Computed values

1. antifluorite dimagnesium stannide (No. 225), +4.5% shear strain between [001] and [110]: DFT (PBE) avg. NN distance rNN 2.911 Å, shortest Mg–neighbor distance in the first coordination shell 2.911 Å, longest Mg–neighbour distance in the first coordination sphere 2.990 Å
2. monoclinic FeNiSi2 (No. 4), -4.5% biaxial strain in the (001) plane, other dimensions held: DFT (PBE) avg. NN distance rNN 2.243 Å, shortest Fe–neighbor distance in the first coordination shell 2.221 Å, longest Fe–neighbour distance in the first coordination sphere 2.781 Å
3. rhombohedral ordered Sn0.5Ge0.5Se (No. 166), +2.4% biaxial strain in the (0001) plane, other dimensions held: DFT (PBE) avg. NN distance rNN 2.946 Å, shortest Sn–neighbor distance in the first coordination shell 3.046 Å, longest Sn–neighbour distance in the first coordination sphere 3.046 Å
4. CoNiSi2 (Pmm2), +4.5% shear strain between [001] and [010]: DFT (PBE) avg. NN distance rNN 2.343 Å, shortest Ni–neighbor distance in the first coordination shell 2.345 Å, longest Ni–neighbour distance in the first coordination sphere 2.387 Å
5. Ta2NbC3 (P3), on the lattice of Ta2NbN3: DFT (PBEsol) avg. NN distance rNN 2.115 Å, average C-site bond length (5 nearest neighbors) 2.132 Å
6. hexagonal MoBiF (No. 187), on the lattice of MoSbF: rev-vdW-DF2 avg. NN distance rNN 2.586 Å, average Bi-site bond length (12 nearest neighbors) 3.151 Å
7. Al2S2Se, nanosheet: DFT (PBE) avg. NN distance rNN 2.283 Å, vertical height h between the lowest and highest atoms 6.438 Å, a 3.687 Å, average Al-site bond length (4 nearest neighbors) 2.317 Å
8. PdAg2Cu3Sn2 (Pm), +1.5% shear strain between [010] and [001]: DFT (PBE) avg. NN distance rNN 2.755 Å, shortest Pd–neighbor distance in the first coordination shell 2.767 Å, longest Pd–neighbour distance in the first coordination sphere 3.039 Å
9. cubic Mg2PtGa (No. 216), on the lattice of Li2PtGa: DFT (PBE) avg. NN distance rNN 2.637 Å, average Mg-site bond length (8 nearest neighbors) 2.637 Å
10. SnSSe, nanosheet: DFT (PBE) avg. NN distance rNN 2.654 Å, vertical height h between the lowest and highest atoms 3.072 Å, a 3.779 Å, average Sn-site bond length (6 nearest neighbors) 2.669 Å
11. PtSSe (C2/m), -2.4% biaxial strain in the (001) plane, other dimensions held: PBE+D3(BJ) avg. NN distance rNN 2.420 Å, shortest Se–neighbor distance in the first coordination shell 2.482 Å, longest Se–neighbour distance in the first coordination sphere 2.509 Å
12. tetragonal BaSrIrO4 (No. 107), -4.5% uniaxial strain along [100], other dimensions held: DFT (PBE) avg. NN distance rNN 2.160 Å, shortest Ba–neighbor distance in the first coordination shell 2.554 Å, longest Ba–neighbour distance in the first coordination sphere 2.942 Å
13. La3FeAl2O9 (P4/mmm), +2% uniaxial strain along [001], other dimensions held: DFT (PBEsol) avg. NN distance rNN 2.056 Å, shortest Fe–neighbor distance in the first coordination shell 1.893 Å, longest Fe–neighbour distance in the first coordination sphere 1.978 Å
14. hexagonal Cu4In (No. 187), on the lattice of Ag4In: DFT (PBEsol) avg. NN distance rNN 2.594 Å, average Cu-site bond length (12 nearest neighbors) 2.841 Å
15. orthorhombic Sc5InN6 (No. 65), +4.5% shear strain between [100] and [001]: DFT (PBE) avg. NN distance rNN 2.245 Å, shortest In–neighbor distance in the first coordination shell 2.276 Å, longest In–neighbour distance in the first coordination sphere 2.359 Å
16. trigonal InGaAlP3 (No. 156), on the lattice of InGaAlAs3: DFT (r2SCAN) avg. NN distance rNN 2.475 Å, average P-site bond length (4 nearest neighbors) 2.521 Å
17. Fe2CoPtB2 (Fmm2), on the lattice of Fe2CoNiB2: DFT (LDA) avg. NN distance rNN 2.064 Å, average Pt-site bond length (15 nearest neighbors) 2.422 Å
18. Mo2AsP (P-6m2), on the lattice of Ta2AsP: DFT (PBEsol) avg. NN distance rNN 2.534 Å, average Mo-site bond length (6 nearest neighbors) 2.563 Å
19. cubic ordered Mg0.5Cd0.5 (No. 227), on the lattice of LiCd: DFT (PBEsol) avg. NN distance rNN 2.863 Å, average Mg-site bond length (8 nearest neighbors) 2.863 Å
20. monoclinic ordered NbAs0.25P0.75 (No. 5), +3% uniaxial strain along [010], other dimensions held: DFT (PBEsol) avg. NN distance rNN 2.548 Å, shortest Nb–neighbor distance in the first coordination shell 2.538 Å, longest Nb–neighbour distance in the first coordination sphere 2.601 Å
21. WPtSi (Pnma), on the lattice of TiPtSi: DFT (PBE) avg. NN distance rNN 2.407 Å, average W-site bond length (15 nearest neighbors) 2.964 Å
22. alpha-lead difluoride (No. 62), +3.6% biaxial strain in the (001) plane, other dimensions held: DFT (PBEsol) avg. NN distance rNN 2.413 Å, shortest F–neighbor distance in the first coordination shell 2.374 Å, longest F–neighbour distance in the first coordination sphere 2.661 Å
23. AsSbSeTe2, nanosheet: DFT (PBEsol) avg. NN distance rNN 2.863 Å, vertical height h between the lowest and highest atoms 6.788 Å, a 4.028 Å, average As-site bond length (6 nearest neighbors) 2.818 Å
24. SrSe (Fm-3m), +3.6% shear strain between [001] and [110]: DFT (LDA) avg. NN distance rNN 3.068 Å, shortest Sr–neighbor distance in the first coordination shell 3.068 Å, longest Sr–neighbour distance in the first coordination sphere 3.068 Å